r2SCAN+rVV10 predicts that a neutral Mn vacancy in MnCl2Br2 in P-1 (30-atom cell, from the pure elements) (remark: doubtful: it includes the strain energy of another functional's geometry) has a defect formation enthalpy ΔHf of 4.46 eV.
r2SCAN meta-GGA gives a (110) slab of tetragonal Nb5WMn4 in P4/mmm, No. 123 (8.7 Å thick) (remark: doubtful) a surface energy per unit area of 2.27 J/m2.
r2SCAN+SOC gives orthorhombic KTl2Br3 in Immm, No. 71 a hole eff. mass (directional harmonic avg.) of 0.715 m₀.
r2SCAN+SOC gives a 2D sheet of trigonal Mn2Ga2Se5 in P-3m1, No. 164 (number of layers: 1) (remark: not the ground state) a WF of 4.05 eV.